According to r2SCAN+rVV10, rhombohedral Np<sub>3</sub>InRb<sub>3</sub>S<sub>8</sub> in R-3m has a formation enthalpy of -1.67 eV/atom.
At the r²SCAN level, Ca2Ag6Al3 in R-3c shows a formation enthalpy of -0.27 eV/atom.
According to r²SCAN, monoclinic AuPt<sub>2</sub>S<sub>4</sub> in P2/m has a formation enthalpy of -0.33 eV/atom.
According to r²SCAN, PuSeS in P21/c has a formation enthalpy of -1.76 eV/atom.
At the r²SCAN level, orthorhombic K<sub>3</sub>EuB<sub>2</sub>O<sub>6</sub> in Pnnm shows a formation enthalpy of -2.54 eV/atom.
According to r²SCAN, Er2Fe3Si5 in P4/mnc has a formation enthalpy of -0.57 eV/atom.
According to r²SCAN, monoclinic TcGaCa<sub>2</sub>O<sub>6</sub> in P2<sub>1</sub>/c has a formation enthalpy of -2.46 eV/atom.
At the r²SCAN level, orthorhombic ZnAgCaSr in Amm2 shows a formation enthalpy of -0.25 eV/atom.